formula & space group & theory & valence-band spin splitting [meV] & spin-splitting parameter α of the valence band [eV Å] & conduction band spin-splitting energy [meV] & coefficient α of the linear-in-k spin splitting in the conduction band [eV Å] \\
\hline
CdZn$_{2}$AsI$_{3}$ & Pm, #6 & r2SCAN + spin-orbit coupling & 0.00 & 0.17 & 0.00 & 0.27 \\